HSE06 hybrid DFT gives the point defect In(i) in ε-indium(III) sulfide (remark: further charges may be stable) a triple donor level (+3/+2) above E_v of 1.35 eV, a triple donor level (+3/+2) below E_c of 0.04 eV, a double donor level (+2/+1) above E_v of 1.37 eV, a double donor level (+2/+1) below E_c of 0.02 eV, a donor level (+1/0) above E_v of 1.39 eV and a donor level (+1/0) below E_c of 0.00 eV.